First-principles data

Within ωB97M-V//ωB97X-D3(BJ), the gas-phase dissociative ionization e⁻ + LaCl2(NHMe) → LaCl2 + NHMe⁺ (rearranged) + 2 e⁻ (remark: not checked against measurements) is found to have a thermodynamic energy threshold E_thr at 0 K of 9.94 eV.